DFT results

RuBr4F6 in P21/c | r2SCAN+rVV10 | ⟨q_Bader⟩(Ru): 2.52 e | ⟨q_Bader⟩(Br): 0.23 e | ⟨q_Bader⟩(F): -0.58 e
AsHO5Te in P21/c | r2SCAN+rVV10 | ⟨q_Bader⟩(H): 0.67 e | ⟨q_Bader⟩(As): 2.85 e | ⟨q_Bader⟩(Te): 2.55 e | ⟨q_Bader⟩(O): -1.21 e
Ca2MnS3 in Pnma | r2SCAN | ⟨q_Bader⟩(Ca): 1.53 e | ⟨q_Bader⟩(Mn): 1.16 e | ⟨q_Bader⟩(S): -1.41 e
calcium iron arsenide in I4/mmm | r2SCAN | ⟨q_Bader⟩(Ca): 1.46 e | ⟨q_Bader⟩(Fe): 0.46 e | ⟨q_Bader⟩(As): -1.20 e